SevenNet-l3i5 (machine-learned potential) predicts that SrKAs (space group #216) has a bulk modulus K of 23 GPa.

optB88-vdW gives ZrNbWPd (space group Immm) (-2% uniaxial strain along [010]) a calculated energy gap of 0.0 eV.

r²SCAN+rVV10 predicts that NbTaSc6O2 (space group #225) has a near-Fermi-level density of states (DOS, window half-width ≈ 0.4 eV) of 1.067 states/eV per atom.

PBEsol gives TaSiCSn (space group #160) a near-Fermi-level density of states (DOS, window half-width ≈ 0.2 eV) of 0.762 states/eV per atom and an average Fermi velocity of 3.332 10⁵ m/s.

r²SCAN predicts that LaScNi2Sn2 (space group P-3m1) (+1.5% shear strain between [11-20] and [0001]) has a near-Fermi-level density of states (DOS, window half-width ≈ 0.2 eV) of 0.429 states/eV per atom, a strain-induced change in total energy of 0.700 meV/atom and a τ of 0.716 GPa.

AM05 predicts that ZrPtGe (space group F-43m) (remark: doubtful: it includes the strain energy of another functional's geometry) has an E_form of -1.0 eV/atom.

r²SCAN predicts that OsKCsO4 (space group #82) (same cell size and shape as CsRbOsO4) has a mean NN distance of 2.101 angstrom and a ⟨d_NN⟩ (K site, 4-fold coordination) of 2.694 angstrom.

r²SCAN+D3(BJ) gives RbNa4CuO2Se (space group P4/mmm) (on the lattice of KNa4CuO2Se) a lowest q = 0 optical phonon frequency ν_opt (minus sign if imaginary) of 62.21 cm⁻¹, a relative permittivity ε_r (electronic contribution, averaged over directions) of 3.423, a long-wavelength refractive index n_∞ averaged over polarisation directions of 1.850 and a n_e − n_o of 0.024.